rev-vdW-DF2 run on OOH/Cu(111) finished: shortest bond from adsorbate O to surface Cu = 1.98 Å, O-O bond length within the adsorbate = 1.57 Å, O-H bond length within the adsorbate = 0.98 Å